Computed values

Calculations on CuBa2O2Se in P4/mmm, #123 (at a temperature of 600 K) with r2SCAN meta-GGA yield a lattice thermal conductivity (k_L) of 1.9 W/(m K), a κ_lat without phonon-isotope scattering of 1.9 W/(m K), a phonon thermal conductivity κ_ph in grains of size 100 nm of 1.7 W/(m K), a lattice thermal diffusivity (D_lat) of 0.96 mm²/s, a heat capacity at constant volume (C_v) of 2.01 MJ/(m³ K) and a heat-capacity-weighted phonon–phonon linewidth in per cent of frequency of 6.8.

Calculations on potassium cerium yttrium selenide (K3CeY2Se6) in C2/m, #12 (at a temperature of 300 K) with r²SCAN+rVV10 yield a lattice thermal conductivity (k_L) of 3.5 W/(m K), a κ_lat without phonon-isotope scattering of 3.6 W/(m K), a phonon thermal conductivity κ_ph in grains of size 100 nm of 2.7 W/(m K), a lattice thermal diffusivity (D_lat) of 2.6 mm²/s, a heat capacity at constant volume (C_v) of 1.36 MJ/(m³ K) and a heat-capacity-weighted phonon–phonon linewidth in per cent of frequency of 1.1.

Calculations on SnBaSi3O9 in P-6c2, #188 (at a temperature of 300 K) with r2SCAN meta-GGA yield a lattice thermal conductivity (k_L) of 3.4 W/(m K), a κ_lat without phonon-isotope scattering of 3.5 W/(m K), a phonon thermal conductivity κ_ph in grains of size 100 nm of 2.4 W/(m K), a lattice thermal diffusivity (D_lat) of 1.7 mm²/s, a heat capacity at constant volume (C_v) of 1.96 MJ/(m³ K) and a heat-capacity-weighted phonon–phonon linewidth in per cent of frequency of 1.7.

Calculations on CaCN2 in R-3m (at 600 K) with r2SCAN meta-GGA yield a lattice thermal conductivity (k_L) of 5.6 W/(m K), a κ_lat without phonon-isotope scattering of 5.6 W/(m K), a phonon thermal conductivity κ_ph in grains of size 100 nm of 4.9 W/(m K), a lattice thermal diffusivity (D_lat) of 2.3 mm²/s, a heat capacity at constant volume (C_v) of 2.39 MJ/(m³ K) and a heat-capacity-weighted phonon–phonon linewidth in per cent of frequency of 4.6.

With r²SCAN+rVV10, we obtain for Sr3Ba3As4P2 in P-62m, #189 (at a temperature of 300 K) a lattice thermal conductivity (k_L) of 2.7 W/(m K), a κ_lat without phonon-isotope scattering of 2.7 W/(m K), a phonon thermal conductivity κ_ph in grains of size 100 nm of 1.9 W/(m K), a lattice thermal diffusivity (D_lat) of 2.2 mm²/s, a heat capacity at constant volume (C_v) of 1.23 MJ/(m³ K) and a heat-capacity-weighted phonon–phonon linewidth in per cent of frequency of 1.8.

With r2SCAN meta-GGA, we obtain for the Hf-Ni-In-Bi compound Hf2Ni2InBi in I-42d, #122 (at a temperature of 300 K) a lattice thermal conductivity (k_L) of 13 W/(m K), a κ_lat without phonon-isotope scattering of 13 W/(m K), a phonon thermal conductivity κ_ph in grains of size 100 nm of 7.0 W/(m K), a lattice thermal diffusivity (D_lat) of 6.2 mm²/s, a heat capacity at constant volume (C_v) of 2.04 MJ/(m³ K) and a heat-capacity-weighted phonon–phonon linewidth in per cent of frequency of 0.67.

Calculations on Sr3P3N7 in P2/c, #13 (at a temperature of 300 K) with r2SCAN meta-GGA yield a lattice thermal conductivity (k_L) of 4.9 W/(m K), a κ_lat without phonon-isotope scattering of 4.9 W/(m K), a phonon thermal conductivity κ_ph in grains of size 100 nm of 3.3 W/(m K), a lattice thermal diffusivity (D_lat) of 2.4 mm²/s, a heat capacity at constant volume (C_v) of 2.01 MJ/(m³ K) and a heat-capacity-weighted phonon–phonon linewidth in per cent of frequency of 1.3.

With r²SCAN+rVV10, we obtain for Ca3Ba3As4P2 in P-62m, #189 (at a temperature of 300 K) a lattice thermal conductivity (k_L) of 1.5 W/(m K), a κ_lat without phonon-isotope scattering of 1.5 W/(m K), a phonon thermal conductivity κ_ph in grains of size 100 nm of 1.0 W/(m K), a lattice thermal diffusivity (D_lat) of 1.2 mm²/s, a heat capacity at constant volume (C_v) of 1.31 MJ/(m³ K) and a heat-capacity-weighted phonon–phonon linewidth in per cent of frequency of 3.6.